- substitutional defect C_S in an unsupported 2H-WS2 sheet one monolayer thick: r²SCAN+rVV10 (remark: a lower bound, as the guest's own compounds aren't counted; not checked against measurements) formation energy when neutral (W-rich, with C from graphite) 2.53 eV, formation energy when neutral (S-rich, with C from graphite) 3.81 eV
- Hf on Mo's site beside a vacancy of S in free-standing monolayer 2H-MoS2: HSE06 (remark: not checked against measurements) formation energy when neutral (from hcp Hf, bcc Mo and α-S) 2.45 eV
- Mo adatom on free-standing monolayer h-BN: HSE06 (remark: not checked against measurements) formation energy when neutral (from bcc Mo) 5.25 eV
- Ru adatom defect in free-standing monolayer MoSe2 (2H phase): r²SCAN+rVV10 (remark: the same atoms are lower as another defect; not checked against measurements) formation energy when neutral (from hcp Ru) 4.20 eV
- an adatom of Se on free-standing monolayer WSe2 (2H) under 2% biaxial tension: r²SCAN+rVV10 (remark: not checked against measurements) formation energy when neutral (from solid Se) 1.41 eV, formation energy when neutral (W-rich) 2.20 eV, formation energy when neutral (Se-rich) 1.41 eV
- antimony atom replacing tin in a free-standing SnO monolayer: HSE06 (remark: not checked against measurements) formation energy when neutral (from solid Sb and α-Sn) 1.75 eV
- (Re_MoV_Te) pair in suspended monolayer 2H-MoTe2: HSE06 (remark: a hybrid suits the metal reservoir poorly; not checked against measurements) formation energy when neutral (from hcp Re, bcc Mo and solid Te) 3.48 eV
- C on Se's site in free-standing monolayer GaSe: rev-vdW-DF2 (remark: not checked against measurements) formation energy when neutral (from graphite and solid Se) 4.05 eV
- substitutional defect C_S in an unsupported 1T-SnS2 sheet one monolayer thick: rev-vdW-DF2 (remark: a lower bound, as the guest's own compounds aren't counted; not checked against measurements) formation energy when neutral (Sn-rich, with C from graphite) 4.02 eV, formation energy when neutral (S-rich, with C from graphite) 4.58 eV
- vacancy of Hf beside a vacancy of S in free-standing monolayer 1T-HfS2: rev-vdW-DF2 (remark: not checked against measurements) formation energy when neutral (from hcp Hf and α-S) 7.82 eV, formation energy when neutral (Hf-rich) 5.46 eV, formation energy when neutral (S-rich) 3.10 eV
- substitutional defect Ag_Pt in an unsupported 1T-PtSe2 sheet one monolayer thick: HSE06 (remark: a hybrid suits the metal reservoir poorly; a lower bound, as the guest's own compounds aren't counted; not checked against measurements) formation energy when neutral (Pt-rich, with Ag from fcc Ag) 3.04 eV, formation energy when neutral (Se-rich, with Ag from fcc Ag) 1.48 eV
- C on S's site in free-standing monolayer 1T-PtS2: r²SCAN+rVV10 (remark: not checked against measurements) formation energy when neutral (from graphite and α-S) 3.79 eV
- H on Se's site in free-standing monolayer InSe: r²SCAN+rVV10 (remark: not checked against measurements) formation energy when neutral (from H2 gas and solid Se) 2.93 eV